Simulation summary

We ran DFT-r2SCAN on GeO2V (space group R-3m) and found that its net moment is 0.00 μB/atom.
When TaSe2 (space group P63/mmc) (layer: kind 2 of 2) is calculated with DFT-HSE06, the calculated layer band gap is 0.66 eV.
We ran DFT-r2SCAN on the yttrium scandium oxide YSc3O6 (space group Ia-3) and found that its volume is 12.6 Å³/atom.
When a nitrogen atom occupying an oxygen lattice site in Li2HPO3·H2O (space group P2_1/c) (Wyckoff 4e, x = 0.26, y = 0.14, z = 0.25) is calculated with DFT-HSE06, the transition level above valence band (+1/-1) is 4.50 eV and the transition level below conduction band (+1/-1) is 3.41 eV.